{"compound": "Sc2Te2Se", "space_group": "Fddd", "method": "HSE", "theoretical band gap [eV]": 0.8}